{"formula": "monoclinic Li4SeO5", "sg": "C2/c", "xc": "HSE", "unit cell dimension a [Å]": 8.701, "unit-cell parameter b [Å]": 5.733, "lattice parameter c [Å]": 7.814, "D_calc [g cm⁻³]": 3.214, "avg. NN distance r_NN [Å]": 1.813, "conventional-cell β [degrees]": 98.16}
{"formula": "FrLuO2", "sg": "P63/mmc", "xc": "r²SCAN", "unit cell dimension a [Å]": 3.517, "lattice parameter c [Å]": 13.84}
{"formula": "trigonal TaWMo3N5", "sg": "P3m1", "case": "substitutional Mn on the W site (Mn(W)), substituted fraction x = 1/4", "xc": "GGA-PBEsol", "unit cell dimension a [Å]": 2.864, "lattice parameter c [Å]": 14.13, "average nearest-neighbor distance at the 6-coordinate dopant site [Å]": 2.185, "volume change per atom [%]": -0.616}
{"formula": "tetragonal SrScSb", "sg": "P4/nmm", "xc": "r²SCAN", "unit cell dimension a [Å]": 4.572, "lattice parameter c [Å]": 8.650, "D_calc [g cm⁻³]": 4.671, "avg. NN distance r_NN [Å]": 3.165, "shortest interatomic distance [Å]": 3.065}
{"formula": "cubic MnAl", "sg": "Pm-3m", "case": "substitutional Pt on the Mn site (Pt(Mn)), doped with 12.5% platinum", "xc": "r²SCAN", "unit cell dimension a [Å]": 3.041, "average nearest-neighbor distance at the 8-coordinate dopant site [Å]": 2.629}
{"formula": "trigonal MgCd2Te3", "sg": "P3m1", "xc": "r²SCAN", "unit cell dimension a [Å]": 4.619, "lattice parameter c [Å]": 22.57}
{"formula": "rhombohedral Mg4SeTe3", "sg": "R3m", "xc": "r²SCAN", "unit cell dimension a [Å]": 4.474, "lattice parameter c [Å]": 43.92}
{"formula": "tetragonal FePt3", "sg": "P4/mmm", "case": "substitutional Au on the Fe site (Au(Fe)), substituted fraction x = 1/8", "xc": "r²SCAN", "unit cell dimension a [Å]": 3.913, "lattice parameter c [Å]": 3.867, "average nearest-neighbor distance at the 12-coordinate dopant site [Å]": 2.813, "volume change per atom [%]": 1.032}
{"formula": "hexagonal Cu6ZnGa", "sg": "P-6m2", "xc": "r²SCAN", "unit cell dimension a [Å]": 5.143, "lattice parameter c [Å]": 4.191}
{"formula": "rutile-type SiO2", "case": "substitutional Na on the Si site (Na(Si)), doped with 12.5% sodium", "xc": "r²SCAN", "unit cell dimension a [Å]": 4.246, "lattice parameter c [Å]": 2.753, "average nearest-neighbor distance at the 6-coordinate dopant site [Å]": 2.044, "volume change per atom [%]": 6.127}
{"formula": "hexagonal BaRh3B2", "sg": "P6/mmm", "case": "substitutional Fe on the Rh site (Fe(Rh)), substituted fraction x = 1/18", "xc": "r²SCAN", "unit cell dimension a [Å]": 5.727, "lattice parameter c [Å]": 2.952, "average nearest-neighbor distance at the 4-coordinate dopant site [Å]": 2.110, "volume change per atom [%]": -0.853}
{"formula": "Cd3ZnSe2Te2", "sg": "Pm", "xc": "r²SCAN", "unit cell dimension a [Å]": 7.244, "unit-cell parameter b [Å]": 4.402, "lattice parameter c [Å]": 7.597}